{"formula": "HfTi2Se6", "sg": "C2/m", "case": "-1.6% biaxial strain in the (001) plane", "xc": "DFT-r2SCAN", "cell length a [Å]": 12.43, "unit-cell edge length b [Å]": 4.811, "c lattice constant [Å]": 8.338, "D_calc [g/cm^3]": 5.758, "mean nearest-neighbour distance [Å]": 2.535, "shortest Ti–neighbor distance in the first coordination shell [Å]": 2.505}
{"formula": "ZrHfS3Se", "sg": "Cm, no. 8", "xc": "r²SCAN+D3(BJ)", "cell length a [Å]": 13.50, "unit-cell edge length b [Å]": 3.676, "c lattice constant [Å]": 6.360, "D_calc [g/cm^3]": 5.303, "mean nearest-neighbour distance [Å]": 2.558, "angle between the a and c axes of the conventional cell [degrees]": 118.1}
{"formula": "CuLiPb2S2F2", "sg": "P-4m2, no. 115", "case": "biaxially strained by -3.6% in the (001) plane", "xc": "DFT-HSE06", "cell length a [Å]": 3.830, "c lattice constant [Å]": 9.136, "D_calc [g/cm^3]": 7.273, "mean nearest-neighbour distance [Å]": 2.446, "shortest F–neighbor distance in the first coordination shell [Å]": 2.499, "maximum distance from F to its first-shell neighbors [Å]": 2.708}
{"formula": "C10H8BrN3O2", "sg": "P21/m", "case": "+2% biaxial strain in the (001) plane", "xc": "r²SCAN+D3(BJ)", "cell length a [Å]": 7.060, "unit-cell edge length b [Å]": 6.868, "c lattice constant [Å]": 11.28, "D_calc [g/cm^3]": 1.783, "mean nearest-neighbour distance [Å]": 1.202, "shortest N–neighbor distance in the first coordination shell [Å]": 1.235}
{"formula": "TiHf3O8", "sg": "Pmmm, no. 47", "xc": "DFT-r2SCAN", "cell length a [Å]": 3.532, "unit-cell edge length b [Å]": 4.981, "c lattice constant [Å]": 7.025, "D_calc [g/cm^3]": 9.558, "mean nearest-neighbour distance [Å]": 2.132, "shortest Ti–neighbor distance in the first coordination shell [Å]": 2.105}
{"formula": "AgV3", "sg": "Pm-3m, no. 221", "xc": "DFT-r2SCAN", "cell length a [Å]": 3.854, "D_calc [g/cm^3]": 7.564, "mean nearest-neighbour distance [Å]": 2.725}
{"formula": "Al3In2AsP4", "sg": "R3m, no. 160", "case": "biaxially strained by +1.6% in the (0001) plane", "xc": "DFT-HSE06", "cell length a [Å]": 4.077, "c lattice constant [Å]": 48.98, "D_calc [g/cm^3]": 3.599, "mean nearest-neighbour distance [Å]": 2.434, "shortest In–neighbor distance in the first coordination shell [Å]": 2.523, "maximum distance from In to its first-shell neighbors [Å]": 2.569}
{"formula": "AgLaBaSe3", "sg": "P21/m, no. 11", "xc": "DFT-r2SCAN", "cell length a [Å]": 9.038, "unit-cell edge length b [Å]": 4.363, "c lattice constant [Å]": 9.552, "D_calc [g/cm^3]": 5.637, "mean nearest-neighbour distance [Å]": 2.908, "angle between the a and c axes of the conventional cell [degrees]": 103.7}
{"formula": "CuPtSr2", "sg": "P63/mmc, no. 194", "case": "biaxially strained by +3% in the (0001) plane", "xc": "DFT-r2SCAN", "cell length a [Å]": 4.494, "c lattice constant [Å]": 15.38, "D_calc [g/cm^3]": 5.355, "mean nearest-neighbour distance [Å]": 2.897, "shortest Pt–neighbor distance in the first coordination shell [Å]": 2.595, "maximum distance from Pt to its first-shell neighbors [Å]": 2.595}
{"formula": "Sn3Si2C3", "sg": "Fmm2, no. 42", "xc": "DFT-PBEsol", "remark": "doubtful", "cell length a [Å]": 6.474, "c lattice constant [Å]": 11.16}
{"formula": "Cd3MgSSe3", "sg": "P3m1, no. 156", "case": "biaxially strained by -3% in the (0001) plane", "xc": "DFT-HSE06", "cell length a [Å]": 4.143, "c lattice constant [Å]": 14.26, "D_calc [g/cm^3]": 4.939, "mean nearest-neighbour distance [Å]": 2.564, "shortest S–neighbor distance in the first coordination shell [Å]": 2.536, "maximum distance from S to its first-shell neighbors [Å]": 2.546}
{"formula": "Pt2Ni3Al5", "sg": "C2/m", "case": "+1.5% biaxial strain in the (001) plane", "xc": "DFT-r2SCAN", "cell length a [Å]": 12.97, "unit-cell edge length b [Å]": 4.185, "c lattice constant [Å]": 5.104, "D_calc [g/cm^3]": 8.864, "mean nearest-neighbour distance [Å]": 2.498, "shortest Ni–neighbor distance in the first coordination shell [Å]": 2.462}
{"formula": "Pb5S2SeTe2", "sg": "I4mm, no. 107", "case": "external pressure of 2 GPa", "xc": "DFT-HSE06", "cell length a [Å]": 4.358, "c lattice constant [Å]": 31.12, "D_calc [g/cm^3]": 8.059, "mean nearest-neighbour distance [Å]": 2.930, "shortest Pb–neighbor distance in the first coordination shell [Å]": 2.795, "maximum distance from Pb to its first-shell neighbors [Å]": 3.476}
{"formula": "Ge5SiC4", "sg": "Imm2", "xc": "DFT-r2SCAN", "cell length a [Å]": 3.042, "unit-cell edge length b [Å]": 3.585, "c lattice constant [Å]": 25.42, "D_calc [g/cm^3]": 5.263, "mean nearest-neighbour distance [Å]": 1.982, "shortest Ge–neighbor distance in the first coordination shell [Å]": 1.918}
{"formula": "SrNiCoSn2", "sg": "P4/nmm", "case": "+0.5% biaxial strain in the (001) plane", "xc": "DFT-r2SCAN", "cell length a [Å]": 4.550, "c lattice constant [Å]": 10.00, "D_calc [g/cm^3]": 7.101, "mean nearest-neighbour distance [Å]": 2.712, "shortest Ni–neighbor distance in the first coordination shell [Å]": 2.573, "maximum distance from Ni to its first-shell neighbors [Å]": 2.573}
{"formula": "Zn4AlGaO7", "sg": "P63/mmc", "case": "-3% biaxial strain in the (0001) plane", "xc": "DFT-r2SCAN", "cell length a [Å]": 3.070, "c lattice constant [Å]": 33.72, "D_calc [g/cm^3]": 5.674, "mean nearest-neighbour distance [Å]": 1.919, "shortest Zn–neighbor distance in the first coordination shell [Å]": 1.931, "maximum distance from Zn to its first-shell neighbors [Å]": 1.976}
{"formula": "Ni5PdFe2", "sg": "Pbam, no. 55", "xc": "DFT-PBEsol", "cell length a [Å]": 5.043, "unit-cell edge length b [Å]": 10.07, "c lattice constant [Å]": 3.533, "D_calc [g/cm^3]": 9.468, "mean nearest-neighbour distance [Å]": 2.449, "shortest Fe–neighbor distance in the first coordination shell [Å]": 2.426}
{"formula": "body-centered cubic argon", "case": "external pressure of 4 GPa", "xc": "HSE06+D3", "cell length a [Å]": 3.805, "D_calc [g/cm^3]": 2.408, "mean nearest-neighbour distance [Å]": 3.295, "shortest Ar–neighbor distance in the first coordination shell [Å]": 3.295, "maximum distance from Ar to its first-shell neighbors [Å]": 3.295, "volumetric change [%]": -35.67, "expt.": "Ar (fcc, Fm-3m) at ambient pressure: density = 1.771 g/cm³ (0 K)"}
{"formula": "CrW3O12", "sg": "Cm, no. 8", "xc": "DFT-r2SCAN", "remark": "doubtful: the cells may differ in a second way, such as a distortion that only some of them made, so their differences needn't come from the stated change", "cell length a [Å]": 10.67, "unit-cell edge length b [Å]": 10.71, "c lattice constant [Å]": 3.843, "maximum distance from O to its first-shell neighbors [Å]": 2.061}
{"formula": "In4PtIrBa2", "sg": "Amm2, no. 38", "case": "uniaxially strained by -1% along [010]", "xc": "DFT-r2SCAN", "cell length a [Å]": 8.148, "unit-cell edge length b [Å]": 4.471, "c lattice constant [Å]": 11.69, "D_calc [g/cm^3]": 8.742, "mean nearest-neighbour distance [Å]": 2.899, "shortest Ba–neighbor distance in the first coordination shell [Å]": 3.171}
{"formula": "PbH4", "sg": "C2/c, no. 15", "xc": "HSE06+D3", "cell length a [Å]": 9.205, "unit-cell edge length b [Å]": 4.675, "c lattice constant [Å]": 9.072, "D_calc [g/cm^3]": 4.139, "mean nearest-neighbour distance [Å]": 1.750, "angle between the a and c axes of the conventional cell [degrees]": 119.7}
{"formula": "Hf2S3Se", "sg": "Pm", "xc": "r²SCAN+D3(BJ)", "cell length a [Å]": 5.978, "unit-cell edge length b [Å]": 3.651, "c lattice constant [Å]": 6.320, "D_calc [g/cm^3]": 6.407, "mean nearest-neighbour distance [Å]": 2.553, "angle between the a and c axes of the conventional cell [degrees]": 90.13}
{"formula": "Al7PAs6", "sg": "R3m, no. 160", "case": "biaxially strained by -1% in the (0001) plane", "xc": "DFT-r2SCAN", "cell length a [Å]": 3.952, "c lattice constant [Å]": 68.81, "D_calc [g/cm^3]": 3.583, "mean nearest-neighbour distance [Å]": 2.423, "shortest Al–neighbor distance in the first coordination shell [Å]": 2.371, "maximum distance from Al to its first-shell neighbors [Å]": 2.456}
{"formula": "NaLi2AcP2", "sg": "P-3m1", "case": "+1.6% uniaxial strain along [0001]", "xc": "DFT-HSE06", "cell length a [Å]": 4.378, "c lattice constant [Å]": 7.340, "D_calc [g/cm^3]": 4.441, "mean nearest-neighbour distance [Å]": 2.732, "shortest P–neighbor distance in the first coordination shell [Å]": 2.620, "maximum distance from P to its first-shell neighbors [Å]": 3.161}